Computed values

protolytic elimination of HCl from Ru(OH)Cl(CO)3 + H2O to form Ru(OH)2(CO)3 in the gas phase / collision-limit rate theory on PW6B95-D3(BJ)//ωB97X-D3(BJ) (remark: the same calculation in ωB97M-V missed its lab check on rates; no saddle was found, and the real rate may be far lower) / log10 of an upper bound on the rate constant in cm³ molecule⁻¹ s⁻¹ (100 °C, high-pressure limit): -22.0 / log10 of an upper bound on the rate constant in cm³ molecule⁻¹ s⁻¹ (200 °C, high-pressure limit): -19.3 / log10 of an upper bound on the rate constant in cm³ molecule⁻¹ s⁻¹ (300 °C, high-pressure limit): -17.5 / log10 of an upper bound on the rate constant in cm³ molecule⁻¹ s⁻¹ (400 °C, high-pressure limit): -16.2
reaction 6 Al(C2H5)3(g) + 1/2 [ScI3]2(g) → Al3Sc(s) + 3 Al(C2H5)2I(g) + 6 C2H4(g) + 6 C2H6(g) / r²SCAN+rVV10//rev-vdW-DF2 (remark: this method missed its lab check, putting depositions too far uphill) / electronic reaction energy: 0.85 eV / reaction free energy with each gas at 1 bar (200 °C): -4.34 eV / reaction free energy with each gas at 1 bar (300 °C): -5.35 eV / reaction free energy with each gas at 1 bar (400 °C): -6.33 eV
W growth on W(110) by thermal ALD, half-cycle A: WCl6, half-cycle B: CH3CH(CH3)OH, doses: 10 Pa for 2 s then 100 Pa for 10 s, with 5 s purges / a mean-field microkinetic model on RPBE//rev-vdW-DF2 (worse than guessing on published processes) (remark: this model missed its lab check; no growth of W; that may be false, as this functional puts deposition too far uphill) / net W growth per cycle (300 °C): 0.00 atoms/nm²
pristine (001) facet of m-HfO2, N atom (bonded to 2 C and Hf, and to Hf of the surface; one of 2 alike) of intact adsorbed Hf(NMe2)4, 0.95 nm⁻² coverage / HSE06 ΔSCF on r²SCAN+rVV10 geometries (remark: not checked against measurements; the surface is metastable, as it has a lower form; partly dissociated, with a bond stretched by over 18%; includes a rearrangement of the slab) / core-level N 1s binding-energy shift (relative to N bonded to 2 C and Hf in gaseous Hf(NMe2)4): 0.24 eV
gas-phase conversion of ReCl5 to Re(SiH3)Cl4 via silylation by SiH4 with release of HCl / ωB97M-V//ωB97X-D3(BJ) (remark: not checked against measurements; strong spin-orbit coupling is left out) / reaction enthalpy at 298 K: 19.8 kJ/mol / Gibbs energy of reaction at 100 °C and 1 bar: 11.2 kJ/mol / Gibbs energy of reaction at 200 °C and 1 bar: 9.4 kJ/mol / Gibbs energy of reaction at 300 °C and 1 bar: 7.5 kJ/mol / Gibbs energy of reaction at 400 °C and 1 bar: 5.6 kJ/mol
*Al(CH3)2Cl + *NiCl2 → *Al(CH3)2Cl2 + *NiCl on the mixed Al/Ni-terminated NiAl(110) surface / optB88-vdW//rev-vdW-DF2 (remark: this method puts whole depositions too far uphill) / reaction energy (each species adsorbed separately): 0.10 eV
[Au(NH2OH)(OH)] in water, linear, singlet, ligand bound by 1 amine N, protonated at O on N; ligand, in any protonation state: hydroxylamine / ωB97M-V/SMD//B3LYP-D4 with no outer waters / intrinsic atomic orbital charge on Au: 0.47 e / intrinsic atomic orbital charge on the NH2OH ligand: 0.23 e / intrinsic atomic orbital charge on the hydroxide ligand: -0.69 e / intrinsic atomic orbital charge on the most positive H: 0.427 e
excess carbon atom in a-Ru72B28, not ZPE-corrected, mean across cells / r2SCAN (remark: not checked against measurements; a site's energy may be too low, if the glass itself settled; a most stable site has a host atom moved to another place, and a lower one may have been missed; for H in metallic glasses such barriers are mostly above the measured ones; a learned potential made the glass) / activation energy of diffusion: 1.71 eV
hydroxylated α-cristobalite SiO2(101) (single silanols, 4.9 OH/nm²), reaction O-La(iPrCp)2* + H2O + H2O → O-La(iPrCp)(OH)* + iPrCpH + H2O (co-reactant's ligand exchange; following O-H* + La(iPrCp)3 → O-La(iPrCp)2* + iPrCpH; the grafted La is bonded to two O and two OH of the surface), 1.63 nm² surface cell / HSE06-D3(BJ)//r²SCAN+rVV10 / computed gap of the thin slab with its surface states (before the step): 4.52 eV / highest occupied level of the slab (before the step, relative to vacuum): -5.82 eV / lowest unoccupied level of the slab (before the step, relative to vacuum): -1.30 eV / computed gap of the thin slab with its surface states (at the transition state): 4.58 eV / computed gap of the thin slab with its surface states (after the step, with any gaseous product gone): 4.63 eV / highest occupied level of the slab (after the step, with any gaseous product gone, relative to vacuum): -5.86 eV
bare Ta(110) facet, reaction SiH3(NiPr2) → SiH3* + NiPr2* (dissociative adsorption), surface cell area 1.23 nm² / r²SCAN+rVV10 / Bader charge of the reacting Ta atom at the transition state: 0.53 e / Bader charge of the reacting Si atom at the transition state: 1.25 e / Bader charge of the reacting N atom at the transition state: -1.20 e
bare (111)-oriented iridium surface, ordered monolayer of the thiol C10H5F17S (R-SH → RS* + ½ H2, R = 1H,1H,2H,2H-perfluorodecyl), coverage 3.14 molecules nm⁻², 2 per surface cell / rev-vdW-DF2 / number of gauche bonds in the tails: 0 per cell / mean number of bonds to the surface: 2.5 per molecule / mean bond length from the molecule's S to the surface's Ir: 2.47 Å
H interstitial near the interfaces of a Hf0.5Zr0.5O2/SiO2/Si(001) gate stack, 2.1 Å into a-SiO2 from interface 2 (first SiO2-Hf0.5Zr0.5O2 interface), bonded to 1 O for q = +1, to 1 Hf for q = -1 / HISS (remark: one site in one model; shallow levels aren't counted) / stable charge with the Fermi level at the VBM of Si: 1 e / stable charge with the Fermi level at the CBM of Si: -1 e
gaseous Rh(NO), name: nitrosylrhodium / G0W0@ωB97X-D3(BJ)//ωB97X-D3(BJ) (remark: not checked against measurements) / binding energy of occupied level 1 (counted from the highest, with levels of like energy grouped): 8.0 eV / binding energy of occupied level 2 (counted from the highest, with levels of like energy grouped): 8.0 eV / binding energy of occupied level 3 (counted from the highest, with levels of like energy grouped): 9.5 eV / binding energy of occupied level 4 (counted from the highest, with levels of like energy grouped): 16.2 eV / binding energy of occupied level 5 (counted from the highest, with levels of like energy grouped): 17.2 eV / binding energy of occupied level 6 (counted from the highest, with levels of like energy grouped): 21.9 eV
Ag [Fm-3m], C trapped at a vacancy, C next to 6 Ag / r2SCAN / vibrational energy ħω of C in the fixed host (lowest of three modes): 52 meV / vibrational energy ħω of C in the fixed host (middle of three modes): 52 meV / vibrational energy ħω of C in the fixed host (highest of three modes): 53 meV
a single Rh adatom on monolayer 1T-ZrS2 / r²SCAN+rVV10 (remark: this method missed its lab check on barriers) / hopping diffusion barrier in the easiest direction: 0.901 eV
interstitial H near the interface of HfO2 on Ga-terminated GaAs(001), 0.7 Å into the amorphous HfO2 from interface 2, the lower cation-terminated (001) face of GaAs against HfO2, bonded to 1 O at charge +1, bonded to 1 O at charge -1 / r2SCAN (remark: one site in one model; one charge is only metastable; the H stays a proton, with its electrons on the stack's own atoms; the same calculation in HSE06 missed its lab check) / transition level above valence band of GaAs (+1/0): 1.53 eV / transition level above valence band of GaAs (+1/-1): 1.27 eV / transition level above valence band of GaAs (0/-1): 1.01 eV